{"formula": "zincblende HgO", "xc": "DFT-PBE", "vL (polycrystal) [km/s]": 3.018}